{"compound": "gas-phase reaction Te(NH2)2 → Te(NH2) + NH2", "method": "PBE0-D3(BJ)", "initial-state Te-N bond length for the ligand that is lost [Å]": 2.007, "summed Wiberg-Mayer bond order to the departing ligand": 0.92, "reciprocal of the compliance constant of the bond that breaks [N/m]": 250, "QTAIM charge of the leaving ligand in the reactant [e]": -0.46, "unrelaxed electronic dissociation energy [kJ/mol]": 252}